Computed values

N3OTi4 (Cmmm, orthorhombic) | HSE12s | calculated energy band gap: 0.00 eV
C8H18N2Te4 (C2/m, monoclinic) | HSE12s | calculated energy band gap: 1.23 eV
indium(II) sulfide (P6_3/mmc, hexagonal), under 4 GPa | DD-r²SCANH | calculated energy band gap: 2.17 eV; vs measured: InS (orthorhombic, Pnnm) at ambient pressure: band gap 1.9 eV
Hf4O4S3Te (Pmm2, orthorhombic) | DD-RSH-CAM (remark: doubtful: the cells may differ in a second way, such as a distortion that only some of them made, so their differences needn't come from the stated change) | calculated energy band gap: 1.24 eV
BrI3Mg4Te2 (Cm, monoclinic) | rVV10 | calculated energy band gap: 1.36 eV
CuNiPt (Imma, orthorhombic), under 4.5 GPa | AM05 | calculated energy band gap: 0.00 eV
C10H12Br2CuN4O2 (P-1, triclinic), under 1 GPa | GW (G0W0@r²SCAN) | calculated energy band gap: 3.18 eV
F4KLa (P4/mmm, tetragonal) | HSE | calculated energy band gap: 8.90 eV
UCo5Si3 (P4/mmm), +1.5% biaxial strain in the (001) plane | HSE | calculated energy band gap: 0.00 eV
Nb2TaW6 (C2/m) | HSE | calculated energy band gap: 0.00 eV
C4H11NO2Te (Pmn2_1, orthorhombic) | r²SCAN+D3(BJ) (remark: doubtful: it relaxed to a cell whose proportions differ from the given one's by over 8%) | calculated energy band gap: 3.10 eV
AlCuOSe (P4/nmm, tetragonal), under 2 GPa | HSE | calculated energy band gap: 0.00 eV
BiGa2Sr2 (Cmmm, orthorhombic), +1% (001) biaxial strain | HSEsol+SOC | calculated energy band gap: 0.00 eV
Ni4Si6Y (I-42m, tetragonal) | HSE12s | calculated energy band gap: 0.00 eV
Cr3S4 (R-3, rhombohedral), under 8 GPa | GGA-PBEsol | calculated energy band gap: 0.00 eV
Cd4GeO8Si (P2/m, monoclinic), +2.4% (010) biaxial strain | r²SCAN | calculated energy band gap: 1.02 eV